DFT results

1. ZrPd3Ge2Si2 (space group #6): GGA-PBEsol calculated VBM–CBM gap 0.00 eV
2. VMo2O8 (space group #164): r²SCAN (remark: doubtful: it includes the strain energy of another functional's geometry) formation energy per atom -2.22 eV per atom
3. Zr4Ti3Al5V4 (space group #107): r²SCAN calculated VBM–CBM gap 0.00 eV
4. RuPtNiAl (space group #216): rVV10 (remark: without LO-TO splitting) highest-frequency Γ mode without LO–TO splitting 250 1/cm